Within r2SCAN meta-GGA, the (010) surface of CoAlO3 (Pna21) (no spin) is found to have a surface formation energy of 2.36 J/m².
The (110) surface of GeMoO4 (Cmmm) was studied in r²SCAN+U, where its surface formation energy equals 1.34 J/m².
Ba2LaYPd4 (Pmm2) was studied in r2SCAN meta-GGA, where its ΔHf equals -0.71 eV per atom.
BaTe (Pm-3m) was studied in r²SCAN+rVV10, where its net magnetic moment μ equals 0.00 μB/atom.
SnPbPt₂Th₂ (P4̄m2) was studied in r²SCAN+rVV10, where its ΔHf equals -1.08 eV per atom.
Within RPBE, the (0 0 1) surface of Zr₃Cu₄Te₆ (C2/m) (slab: large) is found to have a RPBE adsorption energy of CO of -0.01 eV.
The (3 3 1) surface of pyrochlore yttrium iridate was studied in r2SCAN meta-GGA, where its surface formation energy equals 1.72 J/m².
Within r²SCAN+U+rVV10, the (101) surface of CuMg(OH)4 (C2/c) is found to have an ionization potential (IP) of 5.50 eV.
Within r²SCAN+rVV10, the (112̄8) surface of MoTeSe (P6̄m2) (remark: perhaps lowered by a distortion) is found to have a surface formation energy of 1.01 J/m².
C₃H₁₀PO₃N (P2₁) was studied in r2SCAN meta-GGA, where its high-frequency dielectric constant ε∞ (r2SCAN) equals 2.45.
Within the study of a defect (r²SCAN+rVV10, against HSE06's band edges, with one trapped carrier's self-interaction removed), the As(Se) defect in Se₂O₅ (diselenium pentoxide) (P2₁/c) is found to have a dopant E_form (mid-gap Fermi level) of -0.16 eV.
LiVO₃·H₂O (P1) was studied in r²SCAN+rVV10, where its ΔHf equals -1.98 eV per atom.
Within r2SCAN meta-GGA, SnNi₂ (I4/mmm) is found to have a net magnetic moment μ of 0.00 μB/atom.
Sr7Sn23Sb2O32 (P1) was studied in HSE06 hybrid DFT, where its cell volume per atom equals 18.9 Å³ per atom.
Within r2SCAN meta-GGA, Hf3Zr3O10Se2 (Pc) is found to have a density ρ of 8.32 g/cm³, a decomposition energy (negative if stable) of 46 meV atom⁻¹ and a crystal binding energy relative to isolated atoms of 7.23 eV per atom.
Within r²SCAN+rVV10, Rb7Al6Si6 (I4/mmm) is found to have a ΔHf of -0.10 eV per atom.